{"formula": "Al8SbAs7", "sg": "F-43m", "case": "Ge on Al's site, an ordered alloy, on the 16e site with 3 As + 1 Sb neighbours at a mean 2.49 Å", "xc": "r2SCAN with HSE06 band edges", "remark": "a further charge may be stable; this method missed its lab check", "highest stable defect charge state [e]": 1, "minimum stable charge state [e]": 0.00}